Calculated properties

Compound; Space group; Case; Theory; Remark; Result
monoclinic zirconium(IV) oxide; P21/c, No. 14; complex of a vacant oxygen site and chlorine at the oxygen position, charge -2, spin 1/2, on the O site with 4 Zr at a mean 2.21 Å and the O site with 3 Zr at a mean 2.09 Å, about C1 symmetry, nucleus: Zr with 6 O at 2.08 to 2.28 Å, 3.28 Å from the atom with the most spin; hybrid DFT (HSE06); -; "spin-up minus spin-down electron count in the atom's Voronoi cell 0.086 electrons; s-orbital spin population in the atom's PAW sphere 0.007 electrons; integrated p spin density inside the atomic PAW sphere 0.001 electrons; d contribution to the site's PAW-sphere spin magnetisation 0.047 electrons; f-projected spin magnetization within the atom's PAW sphere 0.001 electrons"
diamond cubic elemental silicon; Fd-3m, No. 227; complex of oxygen in an interstitial position and zinc on a lattice site, charge -1, spin 1/2, about Cs symmetry, nucleus: Si with 3 Si at 2.33 to 2.36 Å and 1 Zn at 2.36 Å, 3.46 Å from the atom with the most spin; hybrid DFT (HSE06); -; "spin-up minus spin-down electron count in the atom's Voronoi cell 0.148 electrons; s-orbital spin population in the atom's PAW sphere 0.015 electrons; integrated p spin density inside the atomic PAW sphere 0.054 electrons; d contribution to the site's PAW-sphere spin magnetisation 0.003 electrons"
quartz (silicon(IV) oxide); P3221, No. 154; iron in an interstitial position, charge +1, spin 3/2, about C2 symmetry, nucleus: Fe with 4 O at 2.11 Å, part of the defect and with the most spin; DD-PBE0 on HSE06 geometries; -; spin-up minus spin-down electron count in the atom's Voronoi cell 2.928 electrons
4H-carborundum; -; oxygen at the carbon position, 4H polytype, charge +1, spin 1/2, on the hexagonal site of C, about Cs symmetry, nucleus: Si with 4 C at 1.87 to 1.89 Å, 2.89 Å from the atom with the most spin, mean of 2 alike; r2SCAN on HSE06 geometries; -; spin-up minus spin-down electron count in the atom's Voronoi cell 0.027 electrons
beta-trisilicon tetranitride; -; complex of hydrogen in an interstitial position and hydrogen in an interstitial position, charge -1, spin 1/2, about Cs symmetry, nucleus: Si with 4 N at 1.70 to 1.74 Å, 3.13 Å from the atom with the most spin; hybrid DFT (HSE06); this charge is never the stable one; "spin-up minus spin-down electron count in the atom's Voronoi cell 0.032 electrons; s-orbital spin population in the atom's PAW sphere 0.012 electrons; integrated p spin density inside the atomic PAW sphere 0.017 electrons; d contribution to the site's PAW-sphere spin magnetisation 0.002 electrons"
monoclinic HfO2; P21/c; S on O's site, charge +1, spin 1/2, on the O site with 3 Hf at a mean 2.08 Å, about C1 symmetry, nucleus: Hf with 6 O at 2.06 to 2.17 Å and 1 S at 2.44 Å, 2.44 Å from the atom with the most spin; PBEsol on HSE06 geometries; this charge is never the stable one; spin-up minus spin-down electron count in the atom's Voronoi cell 0.001 electrons
hafnium zirconate; Pc, No. 7; silicon at the hafnium position, polar orthorhombic phase, Hf and Zr in alternate (001) planes, charge +1, spin 1/2, about C1 symmetry, nucleus: Hf with 7 O at 2.08 to 2.22 Å, 3.49 Å from the atom with the most spin; r2SCAN on HSE06 geometries; -; spin-up minus spin-down electron count in the atom's Voronoi cell -0.002 electrons
indium gallium zinc oxide; P2/m, No. 10; silver at the gallium position, Ga and Zn ordered in rows, charge +1, spin 1/2, about Cs symmetry, nucleus: In with 6 O at 2.13 to 2.23 Å, 4.86 Å from the atom with the most spin, mean of 2 alike; DD-PBE0 on HSE06 geometries; -; spin-up minus spin-down electron count in the atom's Voronoi cell 0.000 electrons
zinc-blende SiGe; -; complex of a vacant silicon site and a vacant germanium site, an ordered alloy, charge +1, spin 1/2, about Cs symmetry, nucleus: Si with 4 Ge at 2.39 to 2.42 Å, 3.94 Å from the atom with the most spin, mean of 2 alike; hybrid DFT (HSE06); -; "spin-up minus spin-down electron count in the atom's Voronoi cell 0.026 electrons; s-orbital spin population in the atom's PAW sphere 0.003 electrons; integrated p spin density inside the atomic PAW sphere 0.009 electrons; d contribution to the site's PAW-sphere spin magnetisation 0.001 electrons"